Computed values

With rev-vdW-DF2, we obtain for CH3OH(ads) → CH2OH(ads) + H(ads) on acetylacetonate-covered Ir(111) (1.9 ligands/nm²) (1.61 nm² cell, acac: acetylacetonate) a d(C–H) at the transition state for the bond being cleaved of 1.55 angstrom, an absolute value of the transition-state imaginary frequency, frozen slab of 788 cm⁻¹, a Bader charge on the adsorbate in the transition state (net) of 0.12 e and a zero-point energy contribution to the forward activation barrier of -0.16 eV.

With rev-vdW-DF2, we obtain for the reaction Ru(acac)3* → Ru(CH3C(O)CHC(CH2)O)(acac)2* + H* on Ru(10-15) precovered with 10.6 B per nm² (1.69 nm² cell, acac: acetylacetonate) (remark: the surface itself rearranges; the search may have missed a lower arrangement of the layer) a d(C–H) at the transition state for the bond being cleaved of 1.56 angstrom, an absolute value of the transition-state imaginary frequency, frozen slab of 835 cm⁻¹, a Bader charge on the adsorbate in the transition state (net) of -0.47 e and a zero-point energy contribution to the forward activation barrier of -0.13 eV.